Calculated properties

According to Boltzmann equation in PET-MAD, on a structure that the potential relaxed and DFT didn't, ZrO2 (P42/nmc, No. 137) (temperature: 300, grain: 20) has an orientationally averaged lattice thermal conductivity κ_lat with grain-boundary scattering (d = 20 nm, T = 300 K, ML potential, BTE) of 3.81 W/mK.
At the Boltzmann equation in PET-MAD, on a structure that the potential relaxed and DFT didn't level, ZnMgO2 (P3m1, No. 156) (temperature: 300, grain: 20) shows an orientationally averaged lattice thermal conductivity κ_lat with grain-boundary scattering (d = 20 nm, T = 300 K, ML potential, BTE) of 12.37 W/mK.
According to Boltzmann equation in PET-OMat, on a structure that the potential relaxed and DFT didn't, Mg4MnO5 (I4/mmm) (temperature: 300, grain: 20) has an orientationally averaged lattice thermal conductivity κ_lat with grain-boundary scattering (d = 20 nm, T = 300 K, ML potential, BTE) of 7.04 W/mK.
According to Boltzmann equation in PET-OMat, on a structure that the potential relaxed and DFT didn't, NiMg3O4 (P4/mmm, No. 123) (temperature: 300, grain: 20) has an orientationally averaged lattice thermal conductivity κ_lat with grain-boundary scattering (d = 20 nm, T = 300 K, ML potential, BTE) of 8.77 W/mK.
At the Boltzmann equation in PET-OMat, on a structure that the potential relaxed and DFT didn't level, Hf2AlZn2N5 (R3m, No. 160) (temperature: 300, grain: 20) shows an orientationally averaged lattice thermal conductivity κ_lat with grain-boundary scattering (d = 20 nm, T = 300 K, ML potential, BTE) of 4.93 W/mK.
At the Boltzmann equation in PET-MAD, on a structure that the potential relaxed and DFT didn't level, CoLaO3 (R-3c, No. 167) (temperature: 300, grain: 20) shows an orientationally averaged lattice thermal conductivity κ_lat with grain-boundary scattering (d = 20 nm, T = 300 K, ML potential, BTE) of 1.73 W/mK.
At the Boltzmann equation in PET-MAD, on a structure that the potential relaxed and DFT didn't level, TiBe2SiN4 (I-42m, No. 121) (temperature: 300, grain: 20) shows an orientationally averaged lattice thermal conductivity κ_lat with grain-boundary scattering (d = 20 nm, T = 300 K, ML potential, BTE) of 13.75 W/mK.
At the Boltzmann equation in PET-MAD, on a structure that the potential relaxed and DFT didn't level, GeO2 (Pbcn) (temperature: 300, grain: 20) shows an orientationally averaged lattice thermal conductivity κ_lat with grain-boundary scattering (d = 20 nm, T = 300 K, ML potential, BTE) of 9.37 W/mK.
According to Boltzmann equation in PET-MAD, on a structure that the potential relaxed and DFT didn't, CaSrO2 (R-3m, No. 166) (temperature: 300, grain: 20) has an orientationally averaged lattice thermal conductivity κ_lat with grain-boundary scattering (d = 20 nm, T = 300 K, ML potential, BTE) of 3.88 W/mK.
According to Boltzmann equation in PET-MAD, on a structure that the potential relaxed and DFT didn't, ZnMgS2 (P-4m2, No. 115) (temperature: 300, grain: 20) has an orientationally averaged lattice thermal conductivity κ_lat with grain-boundary scattering (d = 20 nm, T = 300 K, ML potential, BTE) of 4.90 W/mK.
At the Boltzmann equation in PET-MAD, on a structure that the potential relaxed and DFT didn't level, AlZnON (R3m, No. 160) (temperature: 300, grain: 20) shows an orientationally averaged lattice thermal conductivity κ_lat with grain-boundary scattering (d = 20 nm, T = 300 K, ML potential, BTE) of 13.83 W/mK.
According to Boltzmann equation in PET-MAD, on a structure that the potential relaxed and DFT didn't, NaScS2 (P-3m1) (temperature: 300, grain: 20) has an orientationally averaged lattice thermal conductivity κ_lat with grain-boundary scattering (d = 20 nm, T = 300 K, ML potential, BTE) of 3.59 W/mK.
At the Boltzmann equation in PET-MAD, on a structure that the potential relaxed and DFT didn't level, Be3TeSe2 (I-4m2, No. 119) (temperature: 300, grain: 20) shows an orientationally averaged lattice thermal conductivity κ_lat with grain-boundary scattering (d = 20 nm, T = 300 K, ML potential, BTE) of 7.01 W/mK.
According to Boltzmann equation in PET-MAD, on a structure that the potential relaxed and DFT didn't, chalcopyrite ZnGeN2 (temperature: 300, grain: 20) has an orientationally averaged lattice thermal conductivity κ_lat with grain-boundary scattering (d = 20 nm, T = 300 K, ML potential, BTE) of 8.63 W/mK.
At the Boltzmann equation in PET-MAD, on a structure that the potential relaxed and DFT didn't level, ScYB2O6 (R-3, No. 148) (temperature: 300, grain: 20) shows an orientationally averaged lattice thermal conductivity κ_lat with grain-boundary scattering (d = 20 nm, T = 300 K, ML potential, BTE) of 3.82 W/mK.
According to Boltzmann equation in PET-MAD, on a structure that the potential relaxed and DFT didn't, ZnSnN2 (P-4m2) (temperature: 300, grain: 20) has an orientationally averaged lattice thermal conductivity κ_lat with grain-boundary scattering (d = 20 nm, T = 300 K, ML potential, BTE) of 11.01 W/mK.